{"formula": "Si-I", "case": "As_Si–N_i center, charge state 0, Cs symmetry", "xc": "r²SCAN", "N–Si separation averaged over 2 neighbours of the defect's nitrogen atom (64-site supercell, single-k-point sampling) [angstrom]": 1.718, "net integrated spin magnetization [μ_B]": 0}
{"formula": "hydroxylated α-cristobalite SiO2(101) (single silanols, 4.9 OH/nm²)", "case": "band of the bend of OH bonded to Si (4 modes per cell) at the reacting site after the step O-H* + SiMe3Cl → O-SiMe2Cl* + CH4, 1.6 nm² per periodic cell", "xc": "rev-vdW-DF2", "remark": "such values missed their lab check in r2SCAN+rVV10; the product may have lower forms", "intensity-weighted harmonic frequency ΣI_iω_i/ΣI_i [cm^-1]": 883}
{"formula": "the gas-phase dissociation CF2Cl → CF2 + Cl", "xc": "CCSD(T)//ωB97X-D3(BJ)", "remark": "not checked against measurements", "BDE(0 K) [eV]": 1.98}
{"formula": "originally adsorbate-free amorphous HfO2 following oxygen-to-fluorine exchange (5.0 O removed per nm², 2 F added per O removed)", "case": "removal of one surface atom as HfF4(g), 1.20 nm² slab cell", "xc": "rev-vdW-DF2//r2SCAN+rVV10", "remark": "not checked against measurements; a rebuilt layer, which a real surface needn't reach; an upper bound; one patch of a glass that a learned potential made", "energy required for removal at the least strongly held site found, any ligands being taken from the surface [eV]": 2.84}
{"formula": "the reaction CH3C* + O* → CH2C* + OH* on Mo(111)", "xc": "harmonic transition-state theory on optB88-vdW//rev-vdW-DF2", "remark": "the same calculation in rev-vdW-DF2 missed its lab check on barriers", "log10 of the forward rate constant in s⁻¹ at 200 °C, per site at unit coverages": 3.5, "log10 of the forward rate constant in s⁻¹ at 300 °C, per site at unit coverages": 5.1, "log10 of the forward rate constant in s⁻¹ at 400 °C, per site at unit coverages": 6.3, "log10 kb (s⁻¹ per site, unit coverages) at 300 °C": 7.6}
{"formula": "m-O2Zr", "case": "V_Zr, total spin moment of 1 μB in the -3 charge state and 0 μB in the -4 charge state", "xc": "DD-r2SCAN", "remark": "one charge is never the lowest (negative U); the carrier changes its orbital on the way; the host also self-traps holes; from an extrapolated curve; such barriers missed their lab check, and real ones can be far lower", "height of the crossing point above the initial-state minimum in the configuration coordinate diagram, hole capture at q = -4 [eV]": 0.09}
{"formula": "pair of neutral Be and S atoms in vacuum", "case": "lowest-energy state found, with respect to the isolated atoms", "xc": "scalar-relativistic r2SCAN", "remark": "not checked against measurements", "energy relative to the separated atoms at R = 0.3 Å [eV]": 730.4, "energy relative to the separated atoms at R = 0.35 Å [eV]": 515.4, "energy relative to the separated atoms at R = 0.4 Å [eV]": 369.6, "energy relative to the separated atoms at R = 0.45 Å [eV]": 269.5, "energy relative to the separated atoms at R = 0.5 Å [eV]": 200.2, "energy relative to the separated atoms at R = 0.6 Å [eV]": 117.1}
{"formula": "W (110), bare", "case": "reaction PC4H11O3* → PC4H10O2* + HO* at a full inhibitor layer of butylphosphonic acid (bound by BuPO3H2 → PC4H10O3* + ½ H2; 5.4 per nm²), in-plane cell area 1.48 nm²", "xc": "transition-state theory on r2SCAN+rVV10", "remark": "this method missed its lab check on layers' densities and losses; an unconfirmed saddle; faster ways of decomposing weren't searched; other bonds change too; the initial surface has a lower form; the product can fall back, so it assumes a further step that takes 1 s; the products may lie far above their lowest places; with estimated vibrations", "log10 of net reaction events per site per second at 150 °C, disregarding competing reactions": 0.9, "log10 of net reaction events per site per second at 250 °C, disregarding competing reactions": 0.8, "log10 of net reaction events per site per second at 350 °C, disregarding competing reactions": 0.7, "log10 of net reaction events per site per second at 450 °C, disregarding competing reactions": 0.6}
{"formula": "Ru", "sg": "P63/mmc", "case": "Ti-Ti pair (Ti on Ru's site), 96-site supercell", "xc": "r²SCAN", "remark": "this method missed its lab check on indium's pairs in Cu and Ag", "binding energy (most stable structure identified, positive for attraction and negative for repulsion) [eV]": -0.012}
{"formula": "hexagonal Al5W", "sg": "P6322", "case": "Al-rich by 0.2 at.%", "xc": "RPBE + transition-state theory with r2SCAN vibrations", "remark": "the same calculation in r2SCAN missed its lab check on diffusion in compounds; a lower path may exist", "Arrhenius activation energy of the c-axis mass-transport diffusion coefficient of W (not the tracer coefficient) at 300 °C [eV]": 4.72, "log10 of the mass-transport (non-tracer) diffusion coefficient of W along the c axis in cm²/s at 100 °C": -65.8, "log10 of the mass-transport (non-tracer) diffusion coefficient of W along the c axis in cm²/s at 300 °C": -43.6, "log10 of the mass-transport (non-tracer) diffusion coefficient of W along the c axis in cm²/s at 400 °C": -37.4}
{"formula": "bilayer of α-In2Se3-type Ga2Se3 (fourfold side down) in AbBcA CaAbC stacking", "case": "stacking notation starts at the bottom, capitals mark anions", "xc": "optB86b-vdW", "remark": "not checked against measurements; rough, as the gap is nearly or fully closed", "potential step (top vacuum minus bottom vacuum) [mV]": -2022.2, "interlayer shear frequency ωS in the rigid-layer model [cm^-1]": 11.6, "wavenumber of the rigid-layer breathing mode [cm^-1]": 23.1}
{"formula": "anatase (O2Ti)", "case": "Fe_Ti, charge -1, spin 5/2, about D2d symmetry, nucleus: Fe with 6 O at 1.98 to 2.04 Å, part of the defect and with the most spin", "xc": "HSE", "remark": "transition-metal guests' couplings missed their lab check; the orbital term is left out, and may be large", "⁵⁷Fe isotropic HFC constant [MHz]": -20.9, "anisotropic ⁵⁷Fe hyperfine coupling constant b (A∥ = a + 2b) [MHz]": -0.03}
{"formula": "orthorhombic Pca2₁ Hf0.5Zr0.5O2", "case": "(001) film, equibiaxial strain +1%, one SQS realization, cell contents Hf16Zr16O64", "xc": "HSE06 on r2SCAN+rVV10 geometries", "remark": "not checked against measurements", "calculated band gap [eV]": 5.71}
{"formula": "cleavage of the B–O bond in the [BF2(OH)-OH]⁻ anion by aqueous HF", "case": "dissociative route in 1 M etchant with 3 extra explicit solvent waters", "xc": "ωB97M-V/C-PCM//B3LYP-D4", "remark": "this method missed its lab check; rough, as its top isn't a saddle", "Gibbs free energy barrier at 25 °C (largest rise from the reactants or any preceding minimum) [kJ mol⁻¹]": 62.3, "log10 of the Eyring rate constant per bond (s⁻¹) at 25 °C and 1 M etchant": 1.9}
{"formula": "an isolated pair of neutral Kr and Pd atoms", "case": "lowest electronic state found, classical scattering by the repulsive part of the potential, Kr striking Pd at rest, by laboratory energy", "xc": "scalar-relativistic r2SCAN", "remark": "not checked against measurements", "nuclear stopping cross section at 179 eV [eV Å²]": 407, "nuclear stopping cross section at 536 eV [eV Å²]": 793, "nuclear stopping cross section at 1787 eV [eV Å²]": 1490, "nuclear stopping cross section at 5362 eV [eV Å²]": 2330}
{"formula": "Si(SiH3)F2-SiH3 + OH⁻ + N(CH3)4⁺ (aqueous Si–Si cleavage, Si cluster model)", "case": "3 additional explicit water molecules, 1 M preassociated etchant, associative pathway", "xc": "r2SCAN-D4/SMD//B3LYP-D4", "remark": "this method missed its lab check; the change with temperature is unreliable", "log10 of the per-bond transition state theory rate in s⁻¹ at 80 °C with 1 M preformed etchant complex": 6.5}